formula, space group, method, average volume per atom [A^3/atom]
PbCa₂Cl₆, "C2/m, monoclinic", LDA, 24.9